formula & space group & system & theory & calculated band gap [eV] \\
\hline
Ta2Ru2RhCo3 intermetallic & C2/m & - & OFR2 & 0.00 \\
SrAs2O6 & C2/m & fixed SrV2O6 cell & HSE06 & 3.65 \\